Calculated properties

| Formula | Space group | System | Method | Cl vibrational energy ħω (lowest of three modes, frozen host lattice) [meV] | Intermediate ħω of the three localized Cl modes in a rigid host lattice [meV] | Highest vibrational mode energy ħω of Cl (host atoms fixed) [meV] |
|---|---|---|---|---|---|---|
| RuSi | Pm3̄m, No. 221 | chlorine interstitial, most stable site, Cl next to 2 Si and 4 Ru | r2SCAN | 34 | 34 | 46 |